- dissociation of adsorbed COOH into adsorbed COH and O on W(110): r2SCAN+rVV10//rev-vdW-DF2 (remark: the same calculation in rev-vdW-DF2 missed its lab check) activation barrier from the adsorbed reactant 0.24 eV
- dissociation of adsorbed POF3 into adsorbed PF2O and F on Ir(111): rev-vdW-DF2 (remark: this method missed its lab check) activation barrier from the adsorbed reactant 0.37 eV, energy of the transition state relative to the gas-phase reactant -0.05 eV
- the reaction COH* → OH* + C* on Rh(211): optB88-vdW//rev-vdW-DF2 (remark: the same calculation in rev-vdW-DF2 missed its lab check) activation barrier from the adsorbed reactant 0.94 eV
- dissociation of adsorbed CFC(O)O into adsorbed CC(O)O and F on Ru(0001): optB88-vdW//rev-vdW-DF2 (remark: the same calculation in rev-vdW-DF2 missed its lab check) activation barrier from the adsorbed reactant 0.30 eV
- surface reaction CNH(ads) → CN(ads) + H(ads) on C49-TiSi2(021) with Si termination (lattice parameters a < c < b): r2SCAN+rVV10//rev-vdW-DF2 (remark: the same calculation in rev-vdW-DF2 missed its lab check) activation barrier from the adsorbed reactant 0.99 eV
- the reaction SiCl2I2* → SiCl2I* + I* on Si-terminated MnP-type RhSi(011) (axes b < a < c): RPBE//rev-vdW-DF2 (remark: the reactant is unbound in this method, so this means little) activation barrier from the adsorbed reactant 0.21 eV
- dissociation of adsorbed CH3CC into adsorbed CH2CC and H on Cu(111): RPBE//rev-vdW-DF2 activation barrier from the adsorbed reactant 1.70 eV
- HCOOH* → HCOO* + H* on Mo(110) precovered with 5.3 Cl/nm², surface cell area 1.12 nm²: rev-vdW-DF2 (remark: this method missed its lab check on clean surfaces' barriers; the layer rearranges into a higher form than its reference, and a lower one may exist; the barrier may be too high, as the path starts above the reactants' lowest state) activation barrier from the adsorbed reactant 0.57 eV, reverse activation barrier from the separately adsorbed products 1.84 eV
- bond-breaking step that turns adsorbed PH2 into adsorbed PH plus hydrogen adatom on Ni/Si-terminated NiSi(111): RPBE//rev-vdW-DF2 (remark: the surface itself rearranges) activation barrier from the adsorbed reactant 0.42 eV
- the reaction CH3CH2CH* → CH3CH2C* + H* on Al-terminated Al3Ta(110): r2SCAN+rVV10//rev-vdW-DF2 (remark: the same calculation in rev-vdW-DF2 missed its lab check) activation barrier from the adsorbed reactant 0.87 eV
- NiI_ads → Ni_ads + I_ads on NiSi2(111), Si-terminated: optB88-vdW//rev-vdW-DF2 (remark: the same calculation in rev-vdW-DF2 missed its lab check) activation barrier from the adsorbed reactant 0.44 eV
- reaction Ni(CH3N(CH3)CH2CHN(CH3)CH3)* → Ni* + CH3N(CH3)CH2CHN(CH3)CH3* on Ni-terminated δ-Ni2Si(100) (axes b < a < c): RPBE//rev-vdW-DF2 activation barrier from the adsorbed reactant 0.67 eV
- reaction Ru(C6H6)(chd)* → Ru(cyclo[CCHCHCHCHCH])(chd)* + H* on Ru/Si-terminated CsCl-type RuSi(110), chd: 1,3-cyclohexadiene: RPBE//rev-vdW-DF2 (remark: the barrier may be too low, as DFT didn't follow the whole path; the reactant is unbound in this method, so this means little) activation barrier from the adsorbed reactant 0.73 eV
- splitting of chemisorbed CH3C(CH2)CH2 into adsorbed CH3C(CH)CH2 and a hydrogen adatom on Al-terminated RuAl(100): optB88-vdW//rev-vdW-DF2 (remark: the same calculation in rev-vdW-DF2 missed its lab check) activation barrier from the adsorbed reactant 1.52 eV
- CCN* → CN* + C* on Al/Ir-terminated IrAl(110): rev-vdW-DF2 (remark: this method missed its lab check; the surface itself rearranges) activation barrier from the adsorbed reactant 1.31 eV
- the reaction Al(CH3CH(CH2)CH3)3* → Al(CH3CH(CH2)CH3)2* + CH3CH(CH2)CH3* on Al-terminated Al3Ti(110): RPBE//rev-vdW-DF2 (remark: the reactant is unbound in this method, so this means little) activation barrier from the adsorbed reactant 0.08 eV
- the reaction cyclo[CH(SiH3)CHCHCHCH]* → (Cp)* + SiH3* on Si-terminated PtSi(011) (axes b < a < c): rev-vdW-DF2 (remark: this method missed its lab check) activation barrier from the adsorbed reactant 1.53 eV, energy of the transition state relative to the gas-phase reactant -0.49 eV
- bond scission in SiClI3* yielding SiClI2* + I* on Si-terminated TiSi(210) (axes chosen so that b < c < a): r2SCAN+rVV10//rev-vdW-DF2 (remark: the same calculation in rev-vdW-DF2 missed its lab check; an adsorbate has partly split; it probably has a faster way to split) activation barrier from the adsorbed reactant 0.15 eV
- the reaction Ta(NH)I2* → Ta(NH)I* + I* on N-terminated ε-TaN(10-11): RPBE//rev-vdW-DF2 activation barrier from the adsorbed reactant 0.51 eV
- the reaction cyclo[CCHCHCHCH]* → CHCHCHCHC* on Si-terminated ZrSi2(021) (axes c < a < b): RPBE//rev-vdW-DF2 activation barrier from the adsorbed reactant 1.07 eV
- the reaction cyclo[CH(SiCl3)CHCHCHCH]* → cyclo[CH(SiCl2)CHCHCHCH]* + Cl* on Sc/Si-terminated ScSi(010) (axes c < a < b): rev-vdW-DF2 (remark: this method missed its lab check) activation barrier from the adsorbed reactant 0.22 eV, energy of the transition state relative to the gas-phase reactant -1.66 eV
- dissociation of adsorbed CH3C(C)CH3 into adsorbed CH3C(C)CH2 and H on Ni(111): r2SCAN+rVV10//rev-vdW-DF2 (remark: the same calculation in rev-vdW-DF2 missed its lab check) activation barrier from the adsorbed reactant 0.86 eV
- the reaction CH3CH* → CH3* + CH* on N/Ti-terminated TiN(100): rev-vdW-DF2 (remark: this method missed its lab check) activation barrier from the adsorbed reactant 1.34 eV
- the reaction Si3H8* → SiH3SiH2* + SiH3* on Si-terminated tetragonal WSi2(112): RPBE//rev-vdW-DF2 (remark: the reactant is unbound in this method, so this means little) activation barrier from the adsorbed reactant 0.73 eV